First-principles data

Task: estimate the r2SCAN meta-GGA result for interstitial H in 2H-WS2 (P63/mmc) (2H polytype, at the measured lattice, charge +1) (remark: such values missed their lab check, which had only other elements).
Answer: W 4f binding-energy shift from the defect-free crystal in the initial-state approximation (average of 3 atoms 1.9 Å from the defect center) 0.81 eV, S 2p binding-energy shift from the defect-free crystal in the initial-state approximation (average of 6 atoms 2.4 Å from the defect center) 0.57 eV, W 4f binding-energy shift from the defect-free crystal in the initial-state approximation (average of 3 atoms 3.7 Å from the defect center) 0.46 eV and S 2p binding-energy shift from the defect-free crystal in the initial-state approximation (average of 3 atoms 4.0 Å from the defect center) 0.50 eV